We ran r2SCAN on ScGaO$_{3}$ in P6$_{3}$/mmc, hexagonal and found that its volumetric mass density is 4.91 g/cm3, its formation energy ΔE$_{cp}$ relative to the most competing phases is 14 meV/atom and its cohesive energy is 6.04 eV per atom.
When Gd$_{3}$CuO$_{6}$ in Ia$\bar{3}$, cubic is calculated with r2SCAN+U, the volumetric mass density is 7.33 g/cm3 and the formation energy ΔE$_{cp}$ relative to the most competing phases is 207 meV/atom.
In experiments on HgPo (Fm-3m), the density is 11.1 g/cm³ (halite type). We ran HSE06 on HgPo in Fm-3m and found that its volumetric mass density is 11.25 g/cm3 and its formation energy ΔE$_{cp}$ relative to the most competing phases is 155 meV/atom.
We ran r2SCAN on La$_{2}$FeO$_{6}$ in P$\bar{1}$, triclinic and found that its volumetric mass density is 5.34 g/cm3 and its cohesive energy is 5.88 eV per atom.